First-principles data

Within r²SCAN, CaHgAs (C2/m, #12) is found to have a hole mass (harmonic mean over directions) of 0.330 m_e, a shear modulus (Hill average) of 22.95 GPa, a Young's modulus (Hill average) of 59.77 GPa, a Poisson's ratio (Hill average) of 0.302, a longitudinal speed of sound in a polycrystal of 3.450 km/s and a transverse speed of sound in a polycrystal of 1.838 km/s.
Within vdW-DF-cx, TaTi5Fe2 (P-4m2) is found to have a density of states within about 0.2 eV of the Fermi level of 1.430 states/eV per atom.
ordered WMo2Al0.5Ga0.5 (P1, #1) was studied in SevenNet-0 (machine-learned potential), where its volume equals 15.5 Å³ per atom.
Within GGA-PBEsol, MgScIr4 (F-43m, #216) (+0.5% axial strain in the [111] direction) is found to have a density of states within about 0.2 eV of the Fermi level of 0.895 states/eV per atom, an energy relative to the unstrained cell of 0.373 meV/atom and a uniaxial stress, positive in tension of 1.470 GPa.